compound & system & theory & Bi-O bond length (avg.) [Å] & intermolecular d_min(C···H) [Å] & shortest nonbonded H...H distance between molecules [Å] & shortest nonbonded C...C distance between molecules [Å] & shortest nonbonded Bi...Bi distance between molecules [Å] \\
\hline
solid Bi(OtBu)3 & molecular crystal, space group P63, 6 formula units per primitive cell & rev-vdW-DF2 & 2.125 & 2.62 & 2.22 & 3.63 & 4.06 \\